formula  symmetry  system  functional  remark  result
Re4Si2Y  P42/mnm, No. 136  r2SCAN structure  PBEsol + Boltzmann transport with a constant mean free path  not checked against measurements  three-axis-averaged transverse orbital Δρ/ρ(0) at Bℓ = 100 T nm (ℓ the mean free path) 1.3 %; three-axis-averaged transverse orbital Δρ/ρ(0) at Bℓ = 1000 T nm (ℓ the mean free path) 41 %; orbital magnetoresistance with field parallel to current (average of three axes, B times mean free path = 100 T nm) 0.67 %; orbital magnetoresistance with field parallel to current (average of three axes, B times mean free path = 1000 T nm) 18 %
Si32C16O48H32 model of organosilicate glass (SiCOH) in which one bridge in four is CH2  -  one CO molecule, at one cell's lowest site, centred 3.36 Å from the nearest atom of the undisturbed glass, closest contact C to H 2.92 Å  PBE0-D3(BJ) on r²SCAN+rVV10 geometries  not checked against measurements; the glass is a bond-switching model  ΔE_sol (free gas → dissolved state, negative if exothermic) -0.32 eV
alpha-Al2O3  -  Ru at an interstitial site (Ru_i), charge -2  DFT-r2SCAN  such values missed their lab check  O 1s XPS binding energy shift from the pristine host (initial-state approximation, one atom 1.0 Å away from the defect center) -2.06 eV; O 1s XPS binding energy shift from the pristine host (initial-state approximation, one atom 2.6 Å away from the defect center) -0.71 eV; O 1s XPS binding energy shift from the pristine host (initial-state approximation, one atom 2.7 Å away from the defect center) -0.64 eV; O 1s XPS binding energy shift from the pristine host (initial-state approximation, one atom 2.8 Å away from the defect center) -1.08 eV; initial-state O 1s core-level binding-energy shift relative to the perfect crystal (single atom 2.9 Å from the defect center, lower value of the 2 inequivalent sites at that distance) -1.24 eV; O 1s BE(defective) − BE(pristine), initial state only, single atom, higher-valued of 2 kinds of site at 2.9 Å from the defect centre -0.56 eV
SiGe (F-43m) with P on 0.926% of the Ge sites (2.2×10²⁰ cm⁻³)  -  ordered alloy, periodic array of neutral dopants, at the undoped r2SCAN lattice  DFT-r2SCAN  not checked against measurements  mean linear strain ε_lin if the fixed-cell constraint were released -0.057 %; ratio of linear lattice strain to dopant concentration, ε/N -2.64 Å³; calculated bandgap shift caused solely by the dopants' lattice strain -0.003 eV
interfacial Ru at coincident Mo(110)/TiN(001)  -  one solute atom per 0.84 nm², matched at 12:10 surface cells, rotated by 26.2°, TiN strained by -1.9% and -4.1%  DFT-r2SCAN  this method missed its lab check; an idealized interface, with no sites tried inside the TiN; the fracture surfaces are metastable  effect of solute on work of separation, per solute atom, Rice-Wang (positive = cohesion-enhancing, negative = embrittling), TiN-side fracture surface carrying the solute 3.39 eV; solute-induced change in the work of separation per unit area, with the solute left on the TiN fracture surface 0.64 J/m2
CH2CO* → CHCO* + H* on Ru(10-15)  -  -  optB88-vdW//rev-vdW-DF2  the same calculation in rev-vdW-DF2 missed its lab check  activation energy from the adsorbed reactant 0.57 eV; TS energy vs. gas-phase reactant -1.72 eV
HF-induced rupture of the Zn–O bond of Zn(OH)(H2O)2–OZn(OH)(H2O)2 in aqueous medium (cluster representing an oxide of In, Ga, Zn or Sn, like IGZO or ITO)  -  3 further explicit waters, etchant at 1 mol/L, a path on which the metal first binds the new group  LC-ωPBE-D3(BJ)/SMD//B3LYP-D4  this method missed its lab check; the metal has fewer neighbors than in many solids, so may react far more easily than its film; the metal may hold too few waters; ωB97M-V's barriers on metals are below measured ones; forms with a further bridge, which can be much lower, were left out  maximum Gibbs energy rise from the reactants or any minimum to a later transition state at 25 °C 40.1 kJ mol⁻¹; per-bond log10 TST rate (rate in s⁻¹) for 1 M etchant at T = 25 °C 5.8
reaction Ge(SH)(g) → Ge(g) + SH(g)  -  -  CCSD(T)//ωB97X-D3(BJ)  not checked against measurements; an atom's spin-orbit lowering may be too small  D_0 3.27 eV
Pbcn Hf0.5Zr0.5O2 (100) slab in vacuum (6 cation layers)  -  indexed on a 4.9 × 5.7 × 5.2 Å cell, Hf and Zr in alternate planes, at +3% biaxial strain, bare  r²SCAN+rVV10  not checked against measurements  surface formation energy (mean of both faces, relative to the equally strained crystal) 1.98 J/m2; energy relative to the unstrained bulk monoclinic (P21/c) phase 811.3 meV per cation; ΔE_bulk of the parent crystal at the same strain vs. the strain-free m-phase (P21/c) 163.5 meV per cation; absolute electrostatic potential energy difference between the vacuum regions on either side of the slab 0.00 eV
reaction Ru(acac)* → Ru(CH3C(O)CC(CH3)O)* + H* on Ru/Si-terminated CsCl-type RuSi(110)  -  acac: acetylacetonate  harmonic transition-state theory on optB88-vdW//rev-vdW-DF2  the same calculation in rev-vdW-DF2 missed its lab check on barriers; the barrier may be too low, as DFT didn't follow the whole path  log10 of the forward rate constant in s⁻¹ at 200 °C 2.8; log10 of the forward rate constant in s⁻¹ at 300 °C 4.4; log10 of the forward rate constant in s⁻¹ at 400 °C 5.6; log10 of the reverse rate constant in s⁻¹ at 300 °C, per site at unit coverages 6.4
zinc blende Ge0.5Si0.5  -  Al at an interstitial site (Al_i)  DD-RSH-CAM + a hydrogenic model with r²SCAN's band mass  a lower state may be missing; this method missed its lab check  charge-state transition level (+1/0) referenced to the VBM 0.99 eV; charge-state transition level (+1/0) under the CBM 0.02 eV
P at the Σ9 (221)[1-10] symmetric tilt grain boundary in fcc Rh  -  1.15 solute atoms per nm²  DFT-PBEsol  the same calculation in r2SCAN missed its lab check  ΔE_seg of the lowest-energy segregation site vs. the most stable bulk Rh site (negative = favourable) -1.65 eV